Relaxed structures from a DFT study of the gas-phase protolysis MoI4 + CH3OH → Mo(CH3O)I3 + HI

They can include metastable forms and fragments. Learned potentials proposed many of the starting structures.

A free molecule (1 C, 3 H, 3 I, 1 Mo and 1 O atoms, triplet), relaxed in ωB97X-D3(BJ):
9
pbc="F F F"
Mo 0.387 1.086 -0.598
C -0.645 -1.268 0.839
H -0.748 -1.898 -0.058
H 0.311 -1.485 1.341
H -1.475 -1.475 1.53
O -0.713 0.114 0.482
I 2.805 1.192 0.236
I 0.473 0.223 -3.007
I -0.395 3.512 -0.765

A free molecule (1 C, 3 H, 3 I, 1 Mo and 1 O atoms, singlet), relaxed in ωB97X-D3(BJ):
9
pbc="F F F"
Mo -1.224 0.449 -0.01
C 1.578 -0.448 -0.172
H 2.418 -0.288 -0.863
H 1.873 -0.149 0.846
H 1.294 -1.512 -0.182
O 0.488 0.36 -0.62
I -2.542 -1.734 -0.198
I -2.595 2.202 -1.257
I -1.289 1.12 2.456

The reactants' complex (1 C, 4 H, 4 I, 1 Mo and 1 O atoms, triplet), relaxed in ωB97X-D3(BJ):
11
pbc="F F F"
Mo -0.733 1.362 0.108
I 1.718 1.951 -0.351
I -1.438 1.085 2.573
I -2.066 0.32 -1.816
I -1.655 3.745 -0.164
C 0.853 -1.55 -0.382
H 0.516 -1.394 -1.414
H 1.895 -1.214 -0.28
H 0.757 -2.614 -0.12
O -0.018 -0.772 0.454
H 0.17 -0.92 1.391
